As6O24SrTi4 in R-3 was studied in r2SCAN, where its mean Sr Bader volume equals 18.2 Å³, its mean Ti Bader volume equals 6.8 Å³, its mean As Bader volume equals 7.6 Å³ and its mean O Bader volume equals 15.9 Å³.
AsPtRh in F-43m was studied in r2SCAN, where its N_4d(E_F) of Rh in states/(eV·Rh atom) equals 1.06, its N_5d(E_F) of Pt in states/(eV·Pt atom) equals 0.53, its N_4s(E_F) of As in states/(eV·As atom) equals 0.061 and its N_4p(E_F) of As in states/(eV·As atom) equals 0.44.
Within r2SCAN+rVV10, C16H16O3 in P-1 is found to have a bulk modulus B of 11 GPa.
As4Ba3Ni6O24V2 in P1 was studied in HSE06, where its maximum absolute local magnetic moment on Ni (atomic-sphere integration) equals 1.72 μB.
Within r2SCAN, CaGa5Rh2 in Immm is found to have a L* value of 82, a colour parameter a* of -2, a CIELAB b* of 3 and a metric chroma C*_ab of 4.
Ag3NbS2Se2 in Cmm2 was studied in r2SCAN+rVV10, where its E(VB) − E(VB−1) equals 0.00 eV.
Ni6GeB2 in Immm was studied in r2SCAN, where its nearest-neighbour B–B distance equals 1.82 Å, its shortest Ni–B bond length equals 2.01 Å and its shortest Ni–Ge bond length equals 2.30 Å.
GaTe2Tl in I4/mcm was studied in r2SCAN+rVV10 shifted to the HSE06 gap, where its ordinary index n_o at 589 nm (E ⊥ c) equals 4.02 and its refractive index at 589 nm for light polarized along c equals 4.52.